DFT results

r2SCAN, with a core hole run on HfTiNiRh5 [P4/mmm, #123], element: Ni finished: mean Ni 2p3/2 BE (with core hole) = 852.16 eV, ΔE_B of Ni 2p3/2 (max − min over sites) = 0.00 eV
r2SCAN, with a core hole run on Nb2Ni3Ge [P63/mmc], element: Ni finished: mean Ni 2p3/2 BE (with core hole) = 852.66 eV, ΔE_B of Ni 2p3/2 (max − min over sites) = 0.00 eV
r2SCAN, with a core hole run on L12 Ni3Ge [Pm-3m, #221], element: Ni finished: mean Ni 2p3/2 BE (with core hole) = 852.28 eV, ΔE_B of Ni 2p3/2 (max − min over sites) = 0.00 eV
r2SCAN, with a core hole run on YNi2Bi2 [P-3m1], element: Ni finished: mean Ni 2p3/2 BE (with core hole) = 851.98 eV, ΔE_B of Ni 2p3/2 (max − min over sites) = 0.00 eV
r2SCAN, with a core hole run on K2NiP [P-6m2, #187], element: Ni finished: mean Ni 2p3/2 BE (with core hole) = 852.33 eV, ΔE_B of Ni 2p3/2 (max − min over sites) = 0.00 eV
r2SCAN, with a core hole run on Mo5NiGe2 [I4/mcm], element: Ni finished: mean Ni 2p3/2 BE (with core hole) = 852.77 eV, ΔE_B of Ni 2p3/2 (max − min over sites) = 0.00 eV
r2SCAN, with a core hole run on Hf2NiRh5 [P4/mmm, #123], element: Ni finished: mean Ni 2p3/2 BE (with core hole) = 852.03 eV, ΔE_B of Ni 2p3/2 (max − min over sites) = 0.00 eV
r2SCAN, with a core hole run on LaNi2Bi2 [P4/nmm, #129], element: Ni finished: mean Ni 2p3/2 BE (with core hole) = 852.11 eV, ΔE_B of Ni 2p3/2 (max − min over sites) = 0.28 eV
r2SCAN, with a core hole run on Nb6Ni16Ge7 [Fm-3m, #225], element: Ni finished: mean Ni 2p3/2 BE (with core hole) = 852.64 eV, ΔE_B of Ni 2p3/2 (max − min over sites) = 0.06 eV
r2SCAN, with a core hole run on CaNiBN [P4/nmm], element: Ni finished: mean Ni 2p3/2 BE (with core hole) = 853.01 eV, ΔE_B of Ni 2p3/2 (max − min over sites) = 0.00 eV